When HfNi2Si2 (I4/mmm) is calculated with r2SCAN (remark: not checked against measurements), the A_FS (sum of spin-up and spin-down) is 31.5 Å⁻², the ⟨v_F⟩ is 5.99 ×10⁵ m/s and the electronic density of states at the Fermi energy, N(E_F) is 0.468 states/(eV atom).